Computed values

bare (110) face of tungsten, MoF6 adsorbed on a full inhibitor layer of butanethiol (bound by BuSH → C4H9* + S* + ½ H2; 2.7 per nm²), less one molecule per cell,, 1.48 nm² periodic slab model
functional: transition-state theory on optB88-vdW//r2SCAN+rVV10
remark: not checked against measurements; with estimated vibrations
Arrhenius parameter Ea of molecular desorption at 400 °C: 2.92 eV
base-10 logarithm of the rate constant for desorption of the intact molecule in s⁻¹ at 250 °C: -11.6
base-10 logarithm of the rate constant for desorption of the intact molecule in s⁻¹ at 400 °C: -5.3
base-10 logarithm of the rate constant for desorption of the intact molecule in s⁻¹ at 550 °C: -1.4

4H-SiC, interstitial H atom neighboring a B substitutional on C, ground-state structure at each charge state q
functional: HSE06 hybrid DFT
remark: the pair may not be bound; not checked against measurements
ΔEf (q = -2, EF = E_VBM) at a hydrostatic volume change ΔV/V0 = -1.5%: 182 meV
ΔEf (q = -2, EF = E_VBM) at a hydrostatic volume change ΔV/V0 = +1.5%: -182 meV
change in defect formation energy at -2% biaxial strain in the (001) plane for charge state -2, with the Fermi level at the VBM: 199 meV
change in defect formation energy at +2% biaxial strain in the (001) plane for charge state -2, with the Fermi level at the VBM: -573 meV
strain-induced shift in formation energy for the lowest-energy defect orientation, uniaxial stress along [100], -1% strain, q = -2, EF = E_VBM: -78 meV
strain-induced shift in formation energy for the lowest-energy defect orientation, uniaxial stress along [100], +1% strain, q = -2, EF = E_VBM: -154 meV

β-Si3N4 [P63/m], interstitial Pt, charge +1, spin 1/2, about Ci symmetry
functional: DD-PBE0 on HSE06 geometries
net unpaired spin on all nitrogen atoms combined: 0.29 electrons
net unpaired spin on all platinum atoms combined: 0.70 electrons
net unpaired spin on all silicon atoms combined: 0.00 electrons

ionizing electron–InCl2(NH3) collision in the gas phase that yields the InCl2 cation, a neutral NH3 fragment and 2 free electrons
functional: r2SCAN-D4//ωB97X-D3(BJ)
remark: not checked against measurements
thermodynamic threshold energy at 0 K: 9.15 eV

bixbyite In2O3 [Ia-3], F on O's site next to Mg on In's site, charge 0, on the In site with 6 O at 2.18 Å, atom: Mg with 5 O at 2.06 to 2.14 Å and 1 F at 2.17 Å, part of the defect
functional: PBEsol ΔSCF on r2SCAN geometries
remark: such values missed their lab check, which had only other elements; the frozen core may make Mg's shifts 10 to 20% too large
ΔEB(Mg 2p) relative to Mg_In (q = -1): 0.50 eV

the C11b MoSi2(110) / 7.1 S atoms per nm² / C11b MoSi2(110) junction, listed from the bottom up, close-packed rows parallel
functional: r2SCAN meta-GGA
remark: an idealized interface
net Bader charge of the S normalized to interface area: -8.7 e/nm²

AlMe2Cl adsorbed on bare hexagonal La2O3(0001), not dissociated, surface concentration 0.83E14 cm-2
functional: RPA@PBEsol//r2SCAN+rVV10
remark: not checked against measurements; counts from the monomer, though the vapour can be largely dimers
Ead (negative values indicate attraction to the surface): -2.63 eV

wurtzite AlN with Mg on 16.7% of the cation sites and Si on 16.7% of the cation sites, (0001) film at +3% biaxial strain, one quasi-random Al32Mg8Si8N48 cell
functional: r2SCAN+rVV10
remark: this method missed its lab check
electromechanical coupling factor kt²: 15.8 %

gas-phase reaction MoO2Cl2(PMe3) → MoO2Cl2 + PMe3
functional: ωB97M-V//PBE0-D3(BJ)
remark: this method missed its lab check
bond dissociation enthalpy (BDE) at 298 K: 96.0 kJ mol⁻¹
ΔG_rxn at 298 K and 1 bar: 47 kJ mol⁻¹
ΔG_rxn at 500 K and 1 bar: 12 kJ mol⁻¹
ΔG_rxn at 700 K and 1 bar: -23 kJ mol⁻¹

amorphous SiO2 with 4.1 OH per nm², etch step (*O)Si(OH)3 + HF(g) → *OH + SiF(OH)3(g) (HF breaking the last Si-O back bond; once the site has reacted with 2 H2O), at the Si that starts bonded to O at 1.61, O at 1.61, O at 1.63 and O at 1.65 Å, whose 1.63 Å bond breaks, 1.45 nm² cell
functional: transition-state theory on r2SCAN+rVV10
remark: this method missed its lab check on barriers; one patch of a glass that a learned potential made; one site of one small amorphous model; the surface is metastable, as it has a lower form
common logarithm of the rate in s⁻¹ per empty site for crossing the barrier from the gas at 1 Torr and 250 °C: -4.8
common logarithm of the rate in s⁻¹ per empty site for crossing the barrier from the gas at 1 Torr and 600 °C: -2.1
log10 of the rate constant in s⁻¹ for reaction from the adsorbed state at 25 °C: -11.3
log10 of the rate constant in s⁻¹ for reaction from the adsorbed state at 250 °C: -1.4
log10 of the rate constant in s⁻¹ for reaction from the adsorbed state at 600 °C: 3.8

HfO2:Mg (3.12 cat%) in the monoclinic P21/c phase with compensating V_O on 1.56% of sites, in-plane cell vectors of the polar phase's (001) plane scaled by -3% biaxial strain, own orientation of lowest energy, one special quasi-random Hf31MgO63 cell
functional: HSE06 on r2SCAN+rVV10 geometries
remark: not checked against measurements
calculated band gap (counting any defect levels): 5.56 eV

reaction Ni(dmap)2* + O* → Ni(CH3N(CH2)CH2CH(CH3)O)(dmap)* + OH* on Ni(111), dmap: 1-dimethylamino-2-propoxide
functional: harmonic transition-state theory on r2SCAN+rVV10//rev-vdW-DF2
remark: the same calculation in rev-vdW-DF2 missed its lab check on barriers
log10 of the forward reaction rate per site in s⁻¹ at unit coverages and 200 °C: 1.2
log10 of the forward reaction rate per site in s⁻¹ at unit coverages and 300 °C: 3.2
log10 of the forward reaction rate per site in s⁻¹ at unit coverages and 400 °C: 4.7

reaction [MoO2(H3SiO4)2(H2O)2](aq) ⇌ [MoO2(H3SiO4)2(OH)]⁻(aq) + H2O + H⁺(aq), ligand, in any protonation state: silicate
functional: PBE0-D3(BJ)/SMD//B3LYP-D4 with 12 explicit outer waters
remark: the same calculation in ωB97M-V/SMD missed its lab check; the method's mean absolute error on like measurements is 2.2 log units
dissociation constant (pKa, 25 °C): 4.2

reaction IrCl3Br(g) → IrCl3(g) + Br(g)
functional: B2GP-PLYP-D3(BJ)//ωB97X-D3(BJ)
remark: not checked against measurements; a ground state's spin is unsure
dissociation energy at 0 K: 1.83 eV

a free-standing (001) film of 6 cation layers cut from tetragonal (P42/nmc) HfO2, indexed on a 3.6 × 3.6 × 5.2 Å cell, with 4 H2O taken up on each face per 25 Å² cell
functional: r2SCAN+rVV10
remark: not checked against measurements; the film left that phase as it relaxed, and what it became depends on the search; some molecules are loosely bound and turn easily; sensitive to the arrangement of H
size of the vacuum-level shift from one face to the other: 1.26 eV

β-Ga2O3 [C2/m], tetrahedral Ga site
functional: DFT (PBEsol)
Ga–O interatomic distance (3 closest O neighbours): 1.84 angstrom
Ga–O bond-stretching force constant (3 nearest O neighbours): 12.2 eV/Å²
Ga–O distance (4th nearest O atom): 1.87 angstrom
bond-stretching force constant k between Ga and its 4th closest O atom: 9.6 eV/Å²

amorphous SiCN:H with a hydrogen content of 21 at.% (simulation cell Si46N32C26H28), one HF molecule, at the minimum-energy site of one simulation cell, centre 2.47 Å from the closest atom of the guest-free glass, closest contact H···N = 1.53 Å
functional: PBE0-D3(BJ) on r2SCAN+rVV10 geometries
remark: not checked against measurements; the glass is a bond-switching model; for the intact gas, which may also react with the glass
E_sol (vs. free gas, < 0 if bound): -0.55 eV

wurtzite GaN [P6_3mc], interstitial H atom neighboring a Ga vacancy defect, net spin moment: 1 μB for charge -1, 0 μB for charge -2
functional: DD-r2SCAN
generalised configuration coordinate offset ΔQ between the -1 and -2 charge states: 1.76 amu^½ Å
largest atom displacement on changing charge state, -1/-2: 0.12 angstrom

B3-type AlN with cation-site occupancies of 12.5% Zn and 12.5% Zr, unstressed, disorder represented by a single Al36Zn6Zr6N48 quasirandom cell
functional: r2SCAN+rVV10
remark: not checked against measurements
relative energy with respect to the wurtzite phase: 31.5 meV per formula unit

isolated Mo atom dissolved in a-SiO2 (OH:Si = 1:6), average of the lowest-energy sites of the cells
functional: r2SCAN+rVV10 on r2SCAN geometries
remark: not checked against measurements; the glass is a bond-switching model
transition level ε(+2/+3) measured from the VBM: 0.45 eV
transition level ε(+1/+2) measured from the VBM: 1.66 eV
transition level ε(0/+1) measured from the VBM: 3.17 eV

low-density amorphous structure of InGaZnO4 at 4.75 grams per cubic centimetre, In atom (bonded to 6 O at 2.15 to 2.27 Å), pristine structure from quench run 1
functional: r2SCAN meta-GGA
remark: such values missed their lab check, which had only other elements; a learned potential made the glass
C_Q (e²qQ/h) of ¹¹⁵In: 159 MHz
EFG asymmetry parameter η: 0.88

electron-induced ion-pair dissociation of gaseous SF5Br into F⁻ and a weakly bound SF4Br⁺ complex
functional: r2SCAN-D4//ωB97X-D3(BJ)
remark: not checked against measurements
thermodynamic threshold energy at 0 K: 9.87 eV

gas-phase dissociative ionization e⁻ + MoCl5(NHtBu) → MoCl4(NHtBu)⁺ + Cl + 2 e⁻
functional: B2GP-PLYP-D3(BJ)//ωB97X-D3(BJ)
remark: not checked against measurements; the neutral has a lower form
thermodynamic threshold energy at 0 K: 9.70 eV

F-covered AlN(0001) (3 F per 4 topmost Al), Hf atom (bonded to 4 Cl, and to 2 F of the surface) of intact adsorbed HfCl4, coverage 1.00 × 10¹⁴ cm⁻²
functional: r2SCAN ΔSCF on r2SCAN+rVV10 geometries
remark: its lab check passed, but had no case like this; the slab has an unscreened polarization field; the slab's own field lowers the top's lines by roughly 0.55 eV against the substrate's; its calibration, in a metal, may not carry over; a bond of the surface opens; less sure for a transition metal in a compound
Hf 4f7/2 XPS binding energy referred to the vacuum level of the surface before adsorption and calibrated to a single measured peak: 23.98 eV